Simulation summary

| Compound | Space group | Method | Density [g/cm³] | Mean distance to the nearest neighbour [Å] | Lattice constant a [Å] | Lattice constant b [Å] | Lattice constant c [Å] | Β of the conventional cell [°] |
|---|---|---|---|---|---|---|---|---|
| CdHgZn2TeSe3 | Cm | DFT-HSE06 | 6.103 | 2.557 | 8.471 | 8.531 | 6.087 | 90.02 |